Simulation summary

CsAcSSe (R3m), (11-20) surface, 4.5 Å film by DFT (PBEsol) -> valence band maximum below the vacuum level 4.58 eV
CsPbAs (R3m), (010) surface, 10.9 Å film by DFT (PBEsol) -> valence band maximum below the vacuum level 3.18 eV
rhombohedral AuGaS2 (R-3m, No. 166), (11-20) face, t_film = 7.2 Å by optB86b-vdW -> valence band maximum below the vacuum level 6.18 eV
wurtzite copper hydride, (11-20) face, t_film = 8.5 Å by rSCAN -> valence band maximum below the vacuum level 4.69 eV